First-principles data

When LaYTe2F2 (P2/m) is calculated with HSE06, the mean nearest-neighbour (NN) distance of lanthanum for a coordination number of 6 is 2.831 angstrom and the mean nearest-neighbour (NN) distance of yttrium for a coordination number of 6 is 2.738 angstrom.
When LaY3Te4F4 (P2/m) is calculated with HSE06, the mean nearest-neighbour (NN) distance of lanthanum for a coordination number of 6 is 3.130 angstrom and the mean nearest-neighbour (NN) distance of yttrium for a coordination number of 6 is 2.627 angstrom.